Computed values

A hafnium–oxygen divacancy in ferroelectric orthorhombic HfO$_2$ (charge -1, spin 1/2, on the O site with 3 Hf at a mean 2.10 Å, about C1 symmetry, nucleus: O with 3 Hf at 2.09 to 2.10 Å, 2.71 Å from the atom with the most spin) was studied in DD-PBE0 on HSE06 geometries (remark: this charge is never the stable one; the electron may be partly the host's own), where its ¹⁷O hyperfine coupling (A$_{xx}$ + A$_{yy}$ + A$_{zz}$)/3 equals -5.17 MHz, its anisotropic part b of the ¹⁷O hyperfine interaction (A∥ = a$_{iso}$ + 2b) equals -3.72 MHz, its ¹⁷O quadrupolar coupling constant C$_Q$ equals 1.37 MHz and its Voronoi spin population of the atom equals 0.020 electrons.

A complex of a C atom occupying a Si lattice site and interstitial O in α-quartz SiO$_2$ (charge -1, spin 1/2, about C1 symmetry, nucleus: O with 2 Si at 1.58 to 1.71 Å, 2.34 Å from the atom with the most spin) was studied in DD-PBE0 on HSE06 geometries (remark: this charge is never the stable one), where its ¹⁷O hyperfine coupling (A$_{xx}$ + A$_{yy}$ + A$_{zz}$)/3 equals -17.9 MHz, its anisotropic part b of the ¹⁷O hyperfine interaction (A∥ = a$_{iso}$ + 2b) equals -6.13 MHz, its ¹⁷O quadrupolar coupling constant C$_Q$ equals -5.55 MHz and its Voronoi spin population of the atom equals 0.030 electrons.

Within PBEsol on HSE06 geometries, an oxygen divacancy in zircon-type HfSiO$_4$ (charge -1, spin 1/2, about C1 symmetry, nucleus: O with 1 Si at 1.70 Å and 2 Hf at 2.08 to 2.22 Å, 4.08 Å from the atom with the most spin) (remark: this charge is never the stable one) is found to have a ¹⁷O hyperfine coupling (A$_{xx}$ + A$_{yy}$ + A$_{zz}$)/3 of -15.8 MHz, an anisotropic part b of the ¹⁷O hyperfine interaction (A∥ = a$_{iso}$ + 2b) of -1.82 MHz and a Voronoi spin population of the atom of 0.018 electrons.

Within r2SCAN on HSE06 geometries, a vacancy of Ga in InGaZnO4 (P2/m) (Ga and Zn ordered in rows, charge 0, spin 1/2, about C1 symmetry, nucleus: O with 1 O at 1.32 Å and 1 In at 2.34 Å, part of the defect and with the most spin) (remark: the state is in doubt; in a test radical the isotropic part was over 25% off the all-electron value) is found to have a ¹⁷O hyperfine coupling (A$_{xx}$ + A$_{yy}$ + A$_{zz}$)/3 of -76.3 MHz and an anisotropic part b of the ¹⁷O hyperfine interaction (A∥ = a$_{iso}$ + 2b) of -85.4 MHz.

Within r2SCAN on HSE06 geometries, a Ga atom occupying a Hf lattice site in monoclinic HfZrO$_4$ (hafnium zirconium oxide) (Pc) (polar orthorhombic phase, Hf and Zr in alternate (001) planes, charge +1, spin 1, about C1 symmetry, nucleus: O with 2 Hf at 2.09 to 2.19 Å, 1 Zr at 2.24 Å and 1 O at 2.26 Å, 5.03 Å from the atom with the most spin) (remark: a lower, rearranged state exists; in a test radical the isotropic part was over 25% off the all-electron value) is found to have a ¹⁷O hyperfine coupling (A$_{xx}$ + A$_{yy}$ + A$_{zz}$)/3 of -36.9 MHz and an anisotropic part b of the ¹⁷O hyperfine interaction (A∥ = a$_{iso}$ + 2b) of -29.9 MHz.

A complex of an O atom occupying a N lattice site and an Al-site vacancy in wurtzite AlN (P6$_3$mc) (charge +1, spin 3/2, about Cs symmetry, nucleus: O with 3 Al at 1.83 to 1.84 Å, part of the defect, 3.49 Å from the atom with the most spin) was studied in r2SCAN on HSE06 geometries (remark: a state with opposed spins is lower; the ground state is unsure; in a test radical the isotropic part was over 25% off the all-electron value), where its ¹⁷O hyperfine coupling (A$_{xx}$ + A$_{yy}$ + A$_{zz}$)/3 equals -1.28 MHz and its anisotropic part b of the ¹⁷O hyperfine interaction (A∥ = a$_{iso}$ + 2b) equals -0.91 MHz.

An Al-site vacancy in θ-Al$_2$O$_3$ (charge +1, spin 1, on the Al site with 4 O at a mean 1.77 Å, about C1 symmetry, nucleus: O with 4 Al at 1.80 to 2.04 Å, 2.63 Å from the atom with the most spin) was studied in PBEsol on HSE06 geometries (remark: the state is in doubt), where its ¹⁷O hyperfine coupling (A$_{xx}$ + A$_{yy}$ + A$_{zz}$)/3 equals -2.36 MHz, its anisotropic part b of the ¹⁷O hyperfine interaction (A∥ = a$_{iso}$ + 2b) equals -3.85 MHz, its ¹⁷O quadrupolar coupling constant C$_Q$ equals -0.88 MHz and its Voronoi spin population of the atom equals 0.045 electrons.

A C atom occupying an O lattice site in monoclinic Ga$_2$O$_3$ (charge +1, spin 1/2, on the O site with 3 Ga at a mean 1.87 Å, about Cs symmetry, nucleus: O with 1 C at 1.45 Å and 2 Ga at 1.99 to 2.00 Å, 1.45 Å from the atom with the most spin) was studied in HSE06 hybrid DFT (remark: this charge is never the stable one), where its ¹⁷O hyperfine coupling (A$_{xx}$ + A$_{yy}$ + A$_{zz}$)/3 equals -6.16 MHz, its anisotropic part b of the ¹⁷O hyperfine interaction (A∥ = a$_{iso}$ + 2b) equals -11.8 MHz, its ¹⁷O quadrupolar coupling constant C$_Q$ equals -7.40 MHz, its η$_{EFG}$ equals 0.01, its Voronoi spin population of the atom equals 0.063 electrons and its atomic s spin population ρ$_s$ (PAW sphere) equals 0.001 electrons.

Within DD-PBE0 on HSE06 geometries, a complex of a Ge atom occupying an In lattice site and interstitial F in c-In$_2$O$_3$ (charge +1, spin 1/2, on the In site with 6 O at a mean 2.18 Å, about C1 symmetry, nucleus: O with 1 Ge at 1.89 Å and 2 In at 2.29 to 2.37 Å, with the most spin) (remark: a lower, rearranged state exists) is found to have a ¹⁷O hyperfine coupling (A$_{xx}$ + A$_{yy}$ + A$_{zz}$)/3 of -49.8 MHz, an anisotropic part b of the ¹⁷O hyperfine interaction (A∥ = a$_{iso}$ + 2b) of -124 MHz, a ¹⁷O quadrupolar coupling constant C$_Q$ of -11.8 MHz and a Voronoi spin population of the atom of 0.804 electrons.

Within PBEsol on HSE06 geometries, a complex of interstitial O and interstitial O in monoclinic ZrO$_2$ (charge +1, spin 1/2, about C1 symmetry, nucleus: O with 1 O at 1.36 Å and 3 Zr at 2.22 to 2.83 Å, part of the defect and with the most spin) is found to have a ¹⁷O hyperfine coupling (A$_{xx}$ + A$_{yy}$ + A$_{zz}$)/3 of -22.0 MHz, an anisotropic part b of the ¹⁷O hyperfine interaction (A∥ = a$_{iso}$ + 2b) of -85.5 MHz and a Voronoi spin population of the atom of 0.471 electrons.